ReTa2W in Fm-3m was studied in r²SCAN, where its bulk modulus B equals 280 GPa.

Within r2SCAN+U, As2Mn3O8 in P21/c is found to have a bulk modulus B of 78 GPa.